Calculations on InMnGaCl6 (indium manganese gallium chloride) in No. 149 with DFT (PBEsol) yield a volume of 26.6 Å³/atom.
With DFT (r2SCAN), we obtain for Ti2Cu3 intermetallic in No. 129 ((001)-plane biaxial strain: +3.6%) a calculated band gap of 0.00 eV.